Computed values

Mo in Im-3m, (100) cleavage through a layer of interstitial F, Γ_F = 2.52 nm⁻² (1 per 4 primitive 2D cells), cell charge q = 0, cleaved between atomic planes spaced by 1.58 Å
functional: r²SCAN+rVV10 on r²SCAN geometries
remark: not checked against measurements; r2SCAN probably overstates the clean faces' magnetism
change in rigid work of separation per F atom relative to the pure crystal: -5.56 eV
maximum traction under rigid separation (estimated at the r2SCAN peak-traction opening): 32.5 GPa
relative change in cohesive strength vs. the pure crystal (estimated at the r2SCAN peak-stress separation): -27.1 %